LAK on r²SCAN geometries gives an In atom (with a share of the trapped electrons; neighbours O at 2.03, 2.19 and 2.20 Å; nearest metal In at 2.77 Å; 1.98 Å from the defect) at an O vacancy (charge 0; the missing O was bonded to 3 In and 1 Zn; nearest metals In at 1.5 Å, In at 2.0 Å, Zn at 2.8 Å, In at 2.8 Å and In at 3.3 Å) in low-density non-crystalline InGaZnO4 (mass density 5.24 g/cm³) (remark: such values missed their lab check, which had only other elements; a learned potential made the glass) a ¹¹⁵In quadrupolar coupling constant C_Q of -406 MHz and an electric field gradient asymmetry parameter of 0.14.